Calculated properties

optB86b-vdW on r2SCAN geometries gives dissolved Sb in cubic RuSi (Pm-3m, no. 221) (Δμ_i ≤ 0 and vacancy E_f ≥ 0 as the only bounds on the rich limits, no limits from other compounds) (remark: the same calculation in r2SCAN missed its lab check; may not be converged with the cell's size; this route is in doubt) an equilibrium activation energy of diffusion by Ru vacancies, from its most stable site (Ru-rich) of 7.37 eV and an equilibrium activation energy of diffusion by Ru vacancies, from its most stable site (Si-rich) of 5.57 eV.